First-principles data

Q: What does r2SCAN give for Mg₃Si₂Te₆ (P3̄1c)?
A: The optical dielectric constant calculated with r2SCAN is 7.77.

Task: estimate the HSE06 result for RuOF₂ (Cmmm).
Answer: calculated minimum vertical gap between the valence and conduction bands 2.35 eV